formula	space group	case	theory	remark	near-Fermi-level density of states (DOS, window half-width ≈ 0.4 eV) [states/eV per atom]
cubic vanadium metal	Im-3m	neutral vanadium vacancy (Vac_{V}), cell size N_atoms = 32	LAK	-	1.426
hexagonal close-packed rhenium	-	-	rev-vdW-DF2	-	0.837
TaWMoN3	P3m1	Bi substituting for Ta, 1 in 4	PBEsol	-	0.470
Hf3TaS3Se5	-	freestanding sheet	r2SCAN	doubtful	0.234